Computed values

ωB97X-D3(BJ) predicts that the gas-phase oxidative addition MoHCp(CO)2 + N2H4 → MoH(NH2)2Cp(CO)2 has an internuclear distance R(N–N) of the broken bond in the product structure of 2.71 Å, a Mayer bond order of the broken N–N bond in the product of 0.00, a product-state d(Mo–N) for the shorter new bond of 2.06 Å, a product-state Mayer bond order of the shorter Mo-N bond formed of 1.03, an equilibrium Mo-N distance of the longer new bond in the product of 2.07 Å and a Mo-N Mayer bond order of the longer new bond in the product of 1.01.
PBEsol (partly with r2SCAN force constants) + T-matrix and Boltzmann transport gives the Zr_B defect in boron nitride (F-43m, cubic) (charge-neutral, 1 unpaired spin) (remark: the same calculation in r2SCAN missed its lab check; leaves out scattering by the defect's spin or reorientation; from a small supercell, whose images affect the defect strongly; the force constants are rough; sensitive to a small gap between the defect's levels) a lattice thermal conductivity (LTC) with 1 × 10^17 defects/cm^3 at T = 300 K of 861 W/(m·K), a phononic thermal conductivity at 300 K with 1 × 10¹⁸ defects per cubic centimeter of 818 W/(m·K), a lattice thermal conductivity at 300 K for a defect concentration of 1 × 10¹⁹ cm⁻³ of 631 W/(m·K), a lattice contribution to the thermal conductivity at 300 K with 1 × 10²⁰ defects per cm³ of 257 W/(m·K) and a κ_lat(300 K) at a defect concentration of 1×10²¹ cm⁻³ of 58.6 W/(m·K).
r2SCAN+rVV10 gives Sn_6 on ML 1T-HfS2 (unreacted on the surface) (remark: this method missed its lab check) an E_upright/heaped − E_flat of -0.64 eV.
HSE06 predicts that the V_Hf defect in HZO (Pc, monoclinic) (spin-polarized, total moment 1 μB at charge state -3 and 0 μB at charge state -4) (remark: one charge is never the lowest (negative U)) has a (4-/3-) charge transition level above the VBM of 1.72 eV and a (4-/3-) charge transition level below the CBM of 3.90 eV.
HSE06 predicts that the N_O defect in monoclinic zirconium dioxide (on O bonded to 4 Zr at 2.21 Å on average, magnetization 1 μB per cell at charge 0 and 0 μB per cell at charge -1, not the lowest-energy form at charge 0) (remark: one charge is never the lowest (negative U); the host also self-traps holes; such barriers missed their lab check, and real ones can be far lower) has a Marcus barrier height for hole trapping at the defect with charge -1 of 0.02 eV.
PBEsol (partly with r2SCAN force constants) + T-matrix and Boltzmann transport gives the Sb_Ga defect in indium gallium zinc oxide (R3m, rhombohedral) (ordered approximant, net defect charge +2 e, 1×10²⁶ defects/m³, e-ph scattering omitted) (remark: the same calculation in r2SCAN missed its lab check on dopants that give free carriers; the defect's scattering is probably a little low; the real, disordered material conducts heat much less well) a c-axis lattice thermal conductivity κL at 300 K of 15.6 W/(m·K).
r2SCAN predicts that brittle cleavage on a (111) plane containing an interstitial nitrogen layer in iridium (Fm-3m, cubic) (nitrogen sheet concentration 3.91/nm², equivalent to 1 in every 4 primitive planar cells, neutral supercell, split at an interlayer distance of 2.22 Å and then relaxed, N on the exposed face) has a WF (of the face with N) of 5.81 eV.
r2SCAN with HSE06 band edges predicts that the Ni_Nb defect in B-niobium(V) oxide (C2/c, monoclinic) (Δμi = 0 for all elements, relative to the elemental phases) (remark: not checked against measurements) has an energy of defect formation with the Fermi level at the gap centre of 8.80 eV and a lowest-formation-energy charge state at midgap of -3 e.